DFT results

With one-shot HSE06 on r2SCAN+rVV10 orbitals and geometries, we obtain for a free-standing (111) slab of monoclinic (P21/c) Hf0.5Zr0.5O2 with 6 cation layers (Hf and Zr in alternate planes, bare, doped with 1 Ge for Hf per 49 Å² cell, dopants in the second cation layer) (remark: the same calculation in r2SCAN+rVV10 missed its lab check) a segregation energy per Ge atom from the film center, negative if favored of -0.427 eV per Ge.